At the r2SCAN level, CaF2 [#225] (fluorite-type structure, in tension along [111], other stresses relaxed) (remark: past the first instability in r2SCAN) shows a d(Ca–F) of the most stretched bond at tensile strain ε = 12.5% of 2.636 Å, a d(Ca–F) of the most stretched bond at tensile strain ε = 15% of 2.703 Å, a d(Ca–F) of the most stretched bond at tensile strain ε = 17.5% of 2.773 Å and a d(Ca–F) of the most stretched bond at tensile strain ε = 20% of 2.844 Å.